Crystal	Symmetry	Case	Method	Surface energy γ [J m⁻²]
Na8Si7O18	R-3m	(11-20) face	r2SCAN meta-GGA	1.05
K2(NO2)(NO3)	P1	(11-1) face	r2SCAN meta-GGA	0.13